First-principles data

Task: estimate the DFT-LDA result for a neutral native aluminum interstitial (Al_i) in InAlO3 (space group P6_3/mmc, #194) (30-atom cell) (remark: doubtful).
Answer: net spin magnetization integrated over the cell 0.023 μ_B and largest atomic spin magnetic moment 0.002 μ_B

Task: estimate the r2SCAN meta-GGA result for the neutral potassium vacancy (V_K) (site 2 of 2) in K2WO4 (space group C2/m, #12) (28-atom cell).
Answer: net spin magnetization integrated over the cell 1 μ_B and largest atomic spin magnetic moment 0.143 μ_B